Simulation summary

Formula, Space group, Method, Result
TaFeTe2, "Cm, No. 8", r2SCAN+rVV10, hole mass along the b-axis 0.57 m0; hole mass 6° off [101] 3.6 m0; hole mass 8° off [10−1] 4.6 m0
Rb2NbOCl5, I4mm, r2SCAN+rVV10, hole eff. mass (ab plane) 3.5 m0; hole effective mass along the c axis 1.4 m0
InRbSb, "C2/m, No. 12", r2SCAN+rVV10, mh* (2° from a*) 0.13 m0; m* of holes at 2° from the c-axis 0.84 m0; hole mass along the b-axis 1.4 m0
C6H2PO2F5, "P2_1, No. 4", r2SCAN+rVV10, mh* (∥ a) 2.3 m0; hole mass along the b-axis 9.3 m0
Ce2CaPN5, "I4/mcm, No. 140", r²SCAN, hole eff. mass (ab plane) 0.60 m0; hole effective mass along the c axis 0.61 m0
Mg3Eu4H14, "P-62m, No. 189", r²SCAN, hole eff. mass (ab plane) 45 m0
OsCuCl6, "C2/m, No. 12", r2SCAN+rVV10, hole effective mass along the c axis 0.85 m0
BiK5O5, "C2/c, No. 15", r²SCAN, hole mass 10° off [10−1] 8.7 m0
HfSnP2O8, "C2/m, No. 12", r²SCAN, m* of holes at 15° from the c-axis 0.99 m0; hole mass along the b-axis 2.6 m0; mh* (15° from a*) 3.5 m0
Mn(N2H5)2(SO4)2, P-1, r2SCAN+U+rVV10, hole mass 13° off [101] 6.9 m0; effective mass of holes at 18° to the ac-plane normal 14 m0
CuGeTeO6, "C2/c, No. 15", r²SCAN, hole mass 4° off [10−1] 6.2 m0; hole mass along the b-axis 7.1 m0; hole mass 28° off [101] 17 m0
Cd2ScNbO6, P21/c, r²SCAN, mh at 12° to [100] 3.9 m0; hole mass along the b-axis 5.1 m0; m* of holes at 12° from the normal to (001) 7.8 m0
Ca3(BO3)2, Pnnm, r²SCAN, mh* (∥ a) 3.8 m0; hole effective mass along the c axis 4.3 m0; hole mass along the b-axis 10 m0
Cs3SbBr2F6, "C2/m, No. 12", r²SCAN, hole effective mass along the c axis 4.0 m0; hole mass along the b-axis 4.4 m0; mh* (∥ a) 48 m0
Al4InCuS8, "R3m, No. 160", r²SCAN, hole eff. mass (ab plane) 1.9 m0; hole effective mass along the c axis 3.5 m0
CrNa2CsO4, "I-42m, No. 121", r2SCAN+U, hole eff. mass (ab plane) 5.7 m0
ordered Mg0.5Cd0.5O, "Pmmn, No. 59", r²SCAN, hole mass along the b-axis 0.66 m0; hole effective mass along the c axis 1.5 m0; mh* (∥ a) 6.1 m0
Mn3CrSn2(PO4)6, P1, r2SCAN+U, hole mass 3° off [01−1] 8.9 m0; mh at 3° to [100] 31 m0
TaZr2TlO8, "Cmmm, No. 65", r²SCAN, hole mass along the b-axis 1.9 m0; mh* (∥ a) 2.2 m0; hole effective mass along the c axis 2.8 m0
C8H6O2, "P2_1/c, No. 14", r2SCAN+rVV10, hole effective mass along the c axis 3.2 m0; hole mass along the b-axis 5.7 m0
LiNaRbP, "R3m, No. 160", r2SCAN+rVV10, hole eff. mass (ab plane) 0.83 m0; hole effective mass along the c axis 27 m0
UTlNaBr6, "P-31c, No. 163", r2SCAN+U, hole eff. mass (ab plane) 1.6 m0; hole effective mass along the c axis 5.6 m0
Bi4PbTe7, "P-3m1, No. 164", r2SCAN+rVV10, hole eff. mass (ab plane) 0.20 m0; hole effective mass along the c axis 1.2 m0
SrPH, R3m, r²SCAN, hole eff. mass (ab plane) 0.50 m0; hole effective mass along the c axis 0.56 m0
La2SrSe4, "I-42d, No. 122", r2SCAN+rVV10, hole eff. mass (ab plane) 0.63 m0; hole effective mass along the c axis 6.8 m0
K5CmMo4O16, P2/m, r²SCAN, hole mass 2° off [101] 16 m0; hole mass along the b-axis 20 m0
BiTlRbBr6, "P312, No. 149", r2SCAN+rVV10, hole eff. mass (ab plane) 12 m0
manganese(IV) carbonate, "R-3, No. 148", r2SCAN+U+rVV10, hole eff. mass (ab plane) 2.1 m0; hole effective mass along the c axis 39 m0
PaThSi2O8, "I-4m2, No. 119", r²SCAN, hole effective mass along the c axis 13 m0
Zr6Li6HCl18, "P1, No. 1", r²SCAN, mh* (∥ a) 18 m0
MnTlLiI4, "I-4, No. 82", r2SCAN+U+rVV10, hole eff. mass (ab plane) 3.5 m0; hole effective mass along the c axis 7.5 m0
lutetium orthoaluminate, "P6_3/mmc, No. 194", r²SCAN, hole eff. mass (ab plane) 1.6 m0; hole effective mass along the c axis 1.0 m0